DFT results

* tetragonal Ag₂MnSnS₄ in I4̄, #82, aluminum substitutional on tin, sublattice concentration 1/4: r2SCAN+rVV10 substitutional energy -1.34 eV
* monoclinic Te₂SeSO₈ in Cm, #8: HSE median photon energy of the optical transitions 7.971 eV
* Zr2Pd3Te10 in P-1, neutral Te vacancy (site 3 of 5), 30-atom cell: HSE06+D3(BJ) near-Fermi-level density of states (DOS, window half-width ≈ 0.4 eV) 0.311 states/eV per atom
* cubic PdIn₂(111) surface in Fm3̄m, #225, film thickness 14.7 Å: GGA-PBEsol near-Fermi-level density of states (DOS, window half-width ≈ 0.2 eV) 0.388 states/eV per atom
* Sn2Ge5Si in Pm: r2SCAN+SOC near-Fermi-level density of states (DOS, window half-width ≈ 0.4 eV) 0.049 states/eV per atom
* trigonal PtAuGa₂ in P3̄m1, #164, neutral vacancy on the platinum sublattice, 36 atoms per supercell, pure elements as reference: HSE (remark: doubtful: it includes the strain energy of another functional's geometry) formation energy E_f 1.85 eV
* ZrTiO4 in P2/c, (010) surface, 10.2 Å film: PBEsol+U CBM depth below vacuum 4.42 eV
* tetragonal CrPt₆Au in P4/mmm, #123, nickel substitutional on gold, sublattice concentration 1/4: GGA-PBEsol substitutional energy -0.20 eV